Ti$_2$Re [P$\bar{3}$m1, trigonal]
functional: DFT-HSE06
calculated band gap: 0.0 eV

copper chromium diselenide [R3m, rhombohedral], at p = 10 GPa
functional: DFT-PBEsol
calculated band gap: 0.0 eV

InAl$_3$As$_4$ [P$\bar{4}$3m, cubic], -0.8% strain applied along the [001] axis
functional: DFT-HSE06
calculated band gap: 2.1 eV

ZrMoC [P31m, trigonal], lattice parameters set to TiMoC values
functional: HSE12
calculated band gap: 0.0 eV

CaCdOSe [P63mc]
functional: DFT-HSE06
calculated band gap: 2.1 eV

Mg$_3$Zn$_2$O$_5$ [I4/mmm, tetragonal], +1.8% shear deformation between [001] and [100]
functional: B3LYP
calculated band gap: 4.4 eV

Sc2InAl3As6 [Pm]
functional: DFT-HSE06
calculated band gap: 0.0 eV

HfVPt$_2$ [Imma, orthorhombic]
functional: DFT-HSE06
calculated band gap: 0.0 eV